Q: What does DLPNO-CCSD(T)/CBS//B3LYP-D4 plus ωB97M-V/SMD solvation with no outer waters give for the reaction of [VOF4(H2O)]⁻ with HF in water to give [VF5(OH)]⁻ and H2O (remark: not checked against measurements, and ωB97M-V/SMD's mean absolute error on binding constants is 8.1 log units; a large T1 diagnostic)?
A: The decimal logarithm of the equilibrium constant K at 25 °C is -26.4.

Task: estimate the optB88-vdW//rev-vdW-DF2 result for Al(CH3)2(a) + WO2Cl2(a) → Al(CH3)2Cl(a) + WO2Cl(a) on a W(110) surface (remark: this method puts whole depositions too far uphill; a pose with a barely broken bond is lower).
Answer: reaction energy with each species adsorbed separately -0.35 eV

Q: What does r2SCAN give for Cd impurity at the (11-21) symmetric tilt boundary with [1-100] tilt axis in hexagonal close-packed Ti (one solute atom per 0.74 nm²) (remark: only its sign was checked against measurements; the host has moments that may be an artifact)?
A: The Δ(2γ_int) per solute atom in the Rice-Wang model, solute in the as-cleaved position (negative = embrittling) is -1.12 eV and the change in work of separation per unit area (solute left in its as-cleaved position) is -0.24 J/m2.

Task: estimate the RPBE result for P at the Σ5 (001) twist grain boundary in fcc Rh (one solute atom per 0.72 nm²) (remark: only its sign in r2SCAN was checked against measurements).
Answer: effect of solute on work of separation, per solute atom, Rice-Wang (positive = cohesion-enhancing, negative = embrittling), ground-state solute site on either fracture surface -1.20 eV

Q: What does HSE06 on r²SCAN geometries give for an In atom (bonded to 6 O; 2.60 Å from the defect) at an O vacancy holding two H (charge +2; as one H on metal and a hydroxyl; the missing O was bonded to 2 Ga and 1 Zn; nearest metals Ga at 1.8 Å, Ga at 1.9 Å, Zn at 2.5 Å, Zn at 3.9 Å and Ga at 3.9 Å) in non-crystalline InGaZnO4 (remark: such values missed their lab check, which had only other elements; a learned potential made the glass)?
A: The C_Q (e²qQ/h) of ¹¹⁵In is -188 MHz.

Q: What does ωB97M-V//ωB97X-D3(BJ) give for the gas-phase dissociation MeCp⁺ → C6H6⁺ (SMILES CC1=CC=C[C]1) + H (parent molecule: methylcyclopentadienyl radical) (remark: not checked against measurements; a ground state's spin is unsure)?
A: The reaction energy for dissociation at 0 K is 5.01 eV.

Q: What does LDA give for layered hexagonal AlN doped with 8.33 cat% Lu, held flat (clamped to the wurtzite phase's (0001) plane at +2% biaxial strain, one quasi-random Al44Lu4N48 cell) (remark: not checked against measurements)?
A: The cell length a is 3.202 Å and the unit-cell parameter c is 4.322 Å.

Q: What does PBEsol give for diffusion of interstitial B in rutile GeO2 (path: the lowest for long-range travel along one line, charge +3) (remark: not checked against measurements)?
A: The migration barrier is 1.05 eV, the pressure derivative of the migration barrier, dE_m/dP is 1.7 Å3, the rate of change of the diffusion barrier with equibiaxial tensile strain in the (001) plane is -82 meV/%, the smallest signed change in migration barrier per unit tensile strain over all orientations, uniaxial stress along [100] is -58 meV/% and the highest change in migration barrier per unit tensile strain over all orientations, uniaxial stress along [100] is 17 meV/%.

Q: What does transition-state theory on optB88-vdW//r²SCAN+rVV10 give for RuO4 adsorbed on a full inhibitor layer of HCOOH (bound by HCOOH + OH* → CHO2* + H2O; 1.4 per nm²), less one molecule per cell, on SiOCH, modeled as methylated amorphous SiO2 with 2.8 Si-CH3 and 1.4 OH per nm² (1.45 nm² cell, gas at 10 Pa) (remark: not checked against measurements; one patch of a glass that a learned potential made; the slab may have a lower form; with estimated vibrations)?
A: The log10 of the equilibrium fractional coverage of the molecular (non-dissociated) precursor state at 250 °C, ignoring its reactions is -5.9.

Task: estimate the PBEsol result for Nb replacing Al in L12 Al3Sc (remark: not checked against measurements).
Answer: lowest eigenvalue of the elastic dipole tensor (positive for lattice expansion) 2.3 eV, intermediate eigenvalue of the elastic dipole tensor (positive for lattice expansion) 2.3 eV and P1 (elastic dipole principal values ordered P1 ≥ P2 ≥ P3, positive for dilatation of the crystal) 7.2 eV

Q: What does r²SCAN+rVV10 give for the reaction O-H* + Mo(NtBu)2(NMe2)2 → O-Mo(NtBu)2(NMe2)* + HNMe2 (first ligand exchange) on hydroxylated α-Al2O3(0001), with 15.3 bridging OH per nm² (1.37 nm² cell)?
A: The transition-state Bader charge of the reacting H atom is 0.58 e, the transition-state Bader charge of the reacting Mo atom is 2.32 e and the transition-state Bader charge of the reacting N atom is -1.15 e.

Q: What does r2SCAN give for substitutional Ir on the Ru site in amorphous Ru72B28 (mean over sites) (remark: not checked against measurements; a learned potential made the glass)?
A: The energy of substitution with Ir and Ru chemical potentials taken from the bulk elements is -0.09 eV.

Task: estimate the r²SCAN+rVV10 result for the reaction Si-CH3 + H2 → Si-H + CH4 of one molecule with one Si-CH3 bond in methylated silica glass (SiCOH) with three Si atoms for every two methyl groups (simulation cell Si27C18O45H54) (at one 1.83 Å bond picked as typical, with the attacked Si bonded to 3 O and 1 C, and the leaving C to 3 H and 1 Si at angles of 109°, 110° and 113° to the bond, at the transition state) (remark: the glass is a bond-switching model; other bonds change too).
Answer: net charge on the attacked Si by Bader partitioning 3.19 e, atoms-in-molecules (AIM) net charge of the leaving carbon -0.51 e, QTAIM charge of the molecule's attacking H atom -0.50 e and atoms-in-molecules (AIM) net charge of the transferred hydrogen 0.11 e

Task: estimate the r²SCAN ΔSCF on r²SCAN+rVV10 geometries result for an O atom (bonded to H and C) of intact adsorbed acetic acid on bare Si0.5Ge0.5(100) in the p(2×2) buckled-dimer reconstruction (coverage 0.82 per nm²) (remark: one random arrangement of the alloy; less sure, as electrons probably drifted into a level that the hole pulls down).
Answer: O 1s XPS peak position on a binding-energy scale zeroed at the adsorbate-free surface's vacuum level and calibrated with one measured line 538.99 eV

Task: estimate the transition-state theory on r²SCAN+rVV10 result for one H2O molecule in amorphous TiO2 (remark: not checked against measurements; a learned potential made the glass; may hold only below about 10^1 Pa; for the intact gas, which may also react with the glass; uncertain by an order of magnitude or more; a real film may be far more permeable; in some cells the gas reacts beyond the saddle, or a lower path may be missing, or the gas only turns or shifts at the saddle).
Answer: base-10 logarithm of the dilute-gas permeability P in mol/(m s Pa) at 25 °C, median across 5 cells -41.2

Task: estimate the r²SCAN+rVV10 result for the reaction OH(surface) + HF(g) → F(surface) + H2O(g) on Si(100) 2×1 with each dimer OH-capped on one atom and H-capped on the other, the OH-capped atoms all on the same side of the row, and 0.8 F per nm² substituted for OH (1.18 nm² cell) (remark: this method missed its lab check on metals).
Answer: mean energy of reaction for building up this coverage from zero -0.35 eV

Q: What does ωB97M-V//ωB97X-D3(BJ) give for the unimolecular decomposition of isolated SrI⁺ to Sr and I⁺ (remark: not checked against measurements)?
A: The reaction energy for dissociation at 0 K is 7.49 eV.

Q: What does B3LYP-D4/C-PCM give for the third intermediate in the aqueous cleavage of the Si-O bond of SiF3-OSi(OH)3 (a cluster model of SiO2) by H2PO4⁻ (3 further explicit waters, etchant at 1 mol/L, associative path; at this point: adduct)?
A: The Si(central)–O(leaving) bond length is 1.734 Å.

Q: What does harmonic transition-state theory on RPBE//rev-vdW-DF2 give for the reaction MoCl5* + SiCl3* → MoCl4* + SiCl4* on Si-terminated Mo3Si(110) (remark: a lower minimum than the products' lies just after the saddle)?
A: The log10(k_rev/s⁻¹) at 300 °C, per site at unit coverages is 7.3.

Q: What does r²SCAN+rVV10//rev-vdW-DF2 give for the dissociation step *Ti(CH2)(CH3) → *Ti(CH3) + *CH2 on the (100) facet of TiN terminated by both N and Ti (remark: the same calculation in rev-vdW-DF2 missed its lab check)?
A: The energy barrier for the surface reaction from the adsorbed initial state is 2.25 eV.

Q: What does LAK on r²SCAN geometries give for an In atom (bonded to 5 O; to 6 O without the defect; 3.29 Å from the defect) at interstitial H (charge -1; as a hydroxyl; nearest metals Ga at 2.4 Å, Zn at 2.4 Å, Ga at 2.6 Å, In at 2.8 Å and Zn at 2.9 Å) in amorphous In-Ga-Zn oxide (In:Ga:Zn = 2:2:1) (remark: such values missed their lab check, which had only other elements; a learned potential made the glass; it may ionize in a larger cell; metals trap two of the electrons, and in HSE06 such forms are almost never as stable as charge +1)?
A: The C_Q (e²qQ/h) of ¹¹⁵In is 270 MHz.

Q: What does r2SCAN give for an O atom (bonded to 2 Ga and 1 Zn; 3.25 Å from the defect) at interstitial H (charge -1; as a hydroxyl; nearest metals In at 2.6 Å, In at 2.6 Å, In at 3.2 Å, Ga at 3.3 Å and Zn at 3.7 Å) in amorphous In-Ga-Zn-O (In:Ga:Zn = 3:1:1) (remark: not checked against measurements; a learned potential made the glass; metals trap two of the electrons, and in HSE06 such forms are almost never as stable as charge +1; without the cell's charged background, about 0.2 eV higher per unit of positive charge; with the core hole its sign may differ)?
A: The initial-state contribution to the O 1s binding energy shift from the average over O atoms in the defect-free film is -0.03 eV and the O 1s binding energy shift without final-state effects, relative to the same atom in the absence of the defect is -0.32 eV.

Q: What does ωB97M-V/C-PCM//B3LYP-D4 give for the aqueous cleavage of the Ge-Si bond of Ge(SiH3)(OH)2-SiH3 (a cluster model of SiGe) by water (helped by ethylenediamine) (3 further explicit waters, etchant at 1 mol/L, associative path) (remark: this method missed its lab check; ωB97M-V's barriers for Ge and SiGe are far above those from measured etch rates)?
A: The ΔG‡(25 °C, largest rise from reactants or any earlier minimum) is 90.9 kJ/mol and the log10 k (Eyring, per bond, k in s⁻¹, 25 °C, 1 M etchant) is -3.1.

Task: estimate the r²SCAN+rVV10 result for Ta(NMe2)5 adsorbed on bare Ru(0001) (coverage 0.99 per nm², intact) (remark: at best metastable, as a reacted form is lower in r2SCAN+rVV10).
Answer: deformation energy of the surface 0.46 eV, adsorbate distortion energy 4.40 eV, ΔE_int of the deformed adsorbate and slab -7.15 eV and nonlocal dispersion contribution to the adsorption energy -1.81 eV